Simulation summary

PET-OMat-S (machine-learned potential) gives spinel cadmium thioaluminate a heat of formation of -0.96 eV atom⁻¹.
LDA predicts that the neutral Al_Sc defect in ordered Sc0.5Al0.5N in C2/m (in-plane biaxial strain of +1%, (11-20) orientation (pseudocubic {110}), 36-atom simulation cell, elemental phases as reference) (remark: doubtful: it includes the strain energy of another functional's geometry) has a ΔEf of 2.09 eV.
HSE06@PBE predicts that a (11-20)-oriented surface of gallium aluminum oxide (GaAlO3) in R3c (t_film = 7.3 Å) has an E_vac − E_CBM of 4.41 eV.
GGA-PBE gives OsRuAs4 in P2/m an average volume per atom of 17.3 Å^3/atom.
GGA-PBE predicts that a wurtzite cadmium sulphide(11-20) slab (t_film = 8.3 Å) has an ionisation energy of 6.18 eV. When CdS (P63mc) is measured, the ionisation energy is 7.21 eV.
LDA predicts that Sr2ZrRuO6 in P4/mmm (remark: doubtful: it includes the strain energy of another functional's geometry) has a heat of formation of -2.93 eV atom⁻¹.
GGA-PBEsol predicts that a (110)-oriented surface of Pt-Cu compound PtCu3 in Pmmm (t_film = 8.7 Å) has a work function Φ of 5.04 eV.
PBE+D3(BJ) gives MgZnGaAl3O8 in R3m an average volume per atom of 9.9 Å^3/atom.
r2SCAN+D3(BJ) gives the neutral v_Te defect (6-fold site) in a sheet of ordered Sb2S1.5Te1.5 (20 atoms per supercell, pure elements as reference) (remark: doubtful: it includes the strain energy of another functional's geometry) a ΔEf of 1.16 eV.
GGA-PBEsol predicts that the Co-Zn-Sn compound Co2ZnSn in P4/mmm has a lattice parameter a of 3.023 Å, a unit-cell parameter c of 5.668 Å, a mass per unit volume of 9.682 g cm⁻³, an average nearest-neighbor distance ⟨dNN⟩ of 2.548 Å and a min. internuclear distance of 2.530 Å.
GGA-PBE gives Mg3Cd3Se4S2 in Cm a mass per unit volume of 4.048 g cm⁻³, an average nearest-neighbor distance ⟨dNN⟩ of 2.542 Å, a lattice parameter a of 7.366 Å, a b-axis lattice constant of 12.77 Å, a unit-cell parameter c of 6.895 Å and a ∠(a, c) of the conventional cell of 90.02 degrees.
GW (G0W0 from PBE) predicts that alpha-lithium aluminum oxide has a calculated band-gap energy of 8.91 eV.
GGA-PBE predicts that a film with its surfaces parallel to the (11-20) planes of Co-Cu compound CoCu (around 7 angstroms thick, outermost cobalt swapped out for aluminum) has a density of states within about 0.2 eV of the Fermi energy of 0.811 states/eV per atom, a DOS spin polarization near EF of -35.92 % and a highest spin moment of any atom of 1.382 Bohr magnetons.
GGA-PBEsol predicts that the (11-20) surface of SnGe2S3 in P3m1 (7.7 Å film) has an average nearest-neighbor distance ⟨dNN⟩ of 2.475 Å, a height difference between the highest and lowest nuclei in the film of 6.279 Å and a min. internuclear distance of 2.421 Å.
r²SCAN predicts that the (10-10) surface of CsCdBr3 in P63/mmc (19.8 Å film) has an ionisation energy of 6.08 eV.
GGA-PBEsol predicts that zinc zirconate in R3c (remark: doubtful) has a harmonic average of the effective mass of holes over crystal directions of 2.829 m0.